Ba2MgZn3Si4 (P-4m2) was studied in r2SCAN, where its elastic constant (C11) equals 106 GPa, its elastic constant (C12) equals 42.4 GPa, its elastic constant (C13) equals 36.9 GPa, its elastic constant (C33) equals 112 GPa, its elastic constant (C44) equals 55.9 GPa and its elastic constant (C66) equals 44.0 GPa.